{"compound": "InGaTeSe glass (atomic ratio In:Ga:Te:Se = 14:8:73:5)", "method": "r²SCAN", "ε(0)": 28.286}
{"compound": "amorphous Sb9Te54Se37", "method": "r²SCAN", "ε(0)": 28.227}